Calculated properties

We ran r2SCAN+rVV10 on a polar Pca2_1 HfO2(111) slab between the (0001) faces of two ruthenium electrodes shorted together (10 cation planes thick, hcp Ru strained to fit the film, abrupt single-domain model, polarization counted from cubic fluorite, at the interface that the polarization points away from) (remark: not checked against measurements) and found that its number of contacts per unit area between film O and electrode Ru atoms is 11.1 per nm², its length of the shortest contact between oxygen in the film and ruthenium in the electrode is 1.98 Å, its mean separation of film O and electrode Ru atoms in contact across the interface is 2.21 Å, its number of contacts per unit area between film Hf and electrode Ru atoms is 33.4 per nm², its length of the shortest contact between hafnium in the film and ruthenium in the electrode is 2.97 Å and its mean separation of film Hf and electrode Ru atoms in contact across the interface is 3.44 Å.